DFT results

With LAK on r2SCAN geometries, we obtain for In-substituted 3C-SiC (F-43m) at a doping level of 1.8×10²¹ atoms/cm³ (3.7% of C lattice positions) (non-SOC calculation, ordered array of neutral impurities, host at its undoped r2SCAN lattice constants) (remark: not checked against measurements) a computed mean energy of the second-lowest minority-spin impurity band in the gap (above the valence band edge) of 2.18 eV, a computed bottom of the second-lowest minority-spin impurity band in the gap (above the valence band edge) of 1.90 eV, a computed top of the second-lowest minority-spin impurity band in the gap (above the valence band edge) of 2.59 eV, a filling of the second-lowest minority-spin impurity band in the gap of 70 %, a share on In of the second-lowest minority-spin impurity band in the gap of 30 % and a fraction of the second-lowest minority-spin in-gap impurity band localized on the neighbors of In of 26 %. With harmonic transition-state theory on r2SCAN+rVV10//rev-vdW-DF2, we obtain for the reaction Mo((CH3)3CN)2(N(CH3)2)2* → Mo((CH3)3CN)2(N(CH3)2)* + N(CH3)2* on Mo(110) precovered with 9.1 O per nm² (1.75 nm² surface supercell) (remark: the same calculation in rev-vdW-DF2 missed its lab check on clean surfaces' barriers; the layer rearranges into a higher form than its reference, and a lower one may exist; the saddle has no imaginary mode on a rigid slab; may be too fast, as any rise to the separated fragments isn't counted) a log₁₀ of the forward rate constant kf (s⁻¹) at 200 °C of 10.2, a log₁₀ of the forward rate constant kf (s⁻¹) at 300 °C of 10.9 and a log₁₀ of the forward rate constant kf (s⁻¹) at 400 °C of 11.3.